MgZnV2O6 (Amm2, No. 38) by CHGNet 0.3.0 (machine-learned potential) -> average volume per atom 15 Å3/atom
RuCo2Ni (R3m, No. 160) by PET-OMat-S (machine-learned potential) -> average volume per atom 12 Å3/atom
FeAsSb (P2/m) by r2SCAN -> average volume per atom 18 Å3/atom
In4AlAs3Sb2 (Cm, No. 8) by PBEsol -> average volume per atom 29 Å3/atom
LiAgLu2Te4 (P2/m, No. 10) by PBEsol -> average volume per atom 26 Å3/atom
V3Cr5C4O4 (Cm, No. 8) by PBEsol (remark: doubtful: the cells may be in different spin or electronic states, so their differences needn't come from the stated change) -> average volume per atom 9 Å3/atom
Ag8Ga2Sb (C2/m, No. 12) by PBEsol -> average volume per atom 17 Å3/atom
Mo2RhAl (P4/mmm, No. 123) by PBEsol -> average volume per atom 15 Å3/atom
ordered Ta0.75Nb1.25N3 (Pm, No. 6) by PBEsol -> average volume per atom 10 Å3/atom
TaSnS2Se2 (P-1, No. 2) by rVV10 -> average volume per atom 25 Å3/atom
CeNi2P2 (I4/mmm, No. 139) by PET-OMat-S (machine-learned potential) -> average volume per atom 15 Å3/atom
CoAuSn6 (R-3) by PBEsol -> average volume per atom 23 Å3/atom